DFT results

Q: What does r2SCAN give for Al_{Zn} (site 2 of 2) in ordered Cd0.4Zn0.6S (space group #5) (1 of 9 replaced)?
A: The unit-cell parameter a is 12.40 Å, the unit-cell edge length b is 5.622 Å, the unit-cell edge length c is 8.795 Å, the average bond length at the dopant site (4 nearest neighbors) is 2.284 Å and the lattice volume change on a per-atom basis is 1.474 %.